Computed values

Task: estimate the DFT (r2SCAN) result for the (100) surface of CoMn4O8 (space group C2/m) (ending in 2 O over CoMn2 and, on the other side, ending in 2 O over 2 Mn).
Answer: averaged surface energy E_surf 1.02 J/m^2 and mean tensile surface stress τ (in-plane average) 2.4 N/m

Q: What does DFT (r2SCAN) give for the (100) surface plane of monoclinic Fe₃CoB₄ (space group Pm, No. 6) (CoB termination above FeB)?
A: The work function φ is 4.77 eV.

Q: What does r²SCAN with HSE06 band edges give for a F atom occupying an O lattice site (FO) in tetragonal BaSm₂PtO₅ (space group P4/mbm, No. 127) (site 2b at 0 0 0.5)?
A: The ZPL energy for hole capture by the 0 charge state is 2.95 eV, the relaxation energy E_rel (hole capture, initial charge 0) is 1.11 eV, the average vibrational quantum for hole capture by a center of charge 0 is 69 meV, the Huang–Rhys factor S (lower bound, hole capture, q = 0) is 16.2, the classical barrier ΔEb for non-radiative hole capture in the 0 charge state is 0.76 eV and the emission peak energy for radiative hole capture in charge state 0 is 1.84 eV.

Task: estimate the hybrid DFT (HSE06) result for the (111) surface plane of monoclinic CaGa₄O₇ (space group C2/c, No. 15) (Ca termination above Ga, from the bulk band edges).
Answer: CBM depth below vacuum 3.35 eV

Task: estimate the r²SCAN with HSE06 band edges result for an In atom occupying a Ge lattice site (InGe) in hexagonal Ca₃Ge₄ (space group P6₃/m, No. 176) (site 6h at 0.37 0.06 0.25).
Answer: number of unpaired electrons in the 0 charge state 1 and number of unpaired electrons in the -1 charge state 0.00

Q: What does r²SCAN with HSE06 band edges give for a Ga atom occupying a Si lattice site (GaSi) in beta-SiB₃ (site 8h at 0 0.15 0.0) (remark: further charges may be stable)?
A: The number of unpaired electrons in the 0 charge state is 1 and the number of unpaired electrons in the -1 charge state is 0.00.

Q: What does hybrid DFT (HSE06) give for the Ge-vacancy pair (GeAl–VN) in wurtzite AlN (space group P6₃mc, No. 186) (remark: a lower state of Ge_Al–v_N(-3) may be missing)?
A: The E(2−/3−) - E_VBM is 4.81 eV and the E_CBM - E(2−/3−) is 0.79 eV.

Q: What does hybrid DFT (HSE06) give for a Cr atom occupying a La lattice site (CrLa) in A-type La₂O₃?
A: The emission FWHM at 300 K for hole capture in charge state 0 is 0.82 eV.